Simulation summary

Calculations on a substitutional iridium impurity on a host site 4.0 Å below the stepped (321) face of molybdenum with rev-vdW-DF2 yield a h_Ir above the clean-surface top atomic plane of -3.98 Å, an off-site displacement of Ir of 0.04 Å, a distance between Ir and the closest Mo atom of 2.71 Å, a QTAIM charge of Ir of -1.20 e and a maximum host-atom displacement of 0.07 Å.